Computed values

compound	system	method	R(Sn-O) in the transition-state geometry, new bond [Å]	R(H-O) in the transition-state geometry, new bond [Å]	R(H-N) in the transition-state geometry, new bond [Å]	transition-state interatomic distance of the O–H bond broken in the reaction, smaller of two values [Å]	TS bond length of the longer of the two O–H bonds that are cleaved [Å]	transition-state interatomic distance of the Sn–N bond broken in the reaction [Å]
β-phase Ga2O3(010) surface after hydroxylation, with areal densities of 5.8 nm⁻² for terminal OH and 5.8 nm⁻² for bridging OH	reaction O-Sn(tBu)(NMe2)2* + H2O → O-Sn(tBu)(NMe2)(OH)* + HNMe2 (co-reactant's ligand exchange; following O-H* + Sn(tBu)(NMe2)3 → O-Sn(tBu)(NMe2)2* + HNMe2; the grafted Sn is bonded to one O and one OH of the surface), 1.37 nm² cell	r2SCAN+rVV10	2.26	1.19	1.34	1.16	1.21	2.15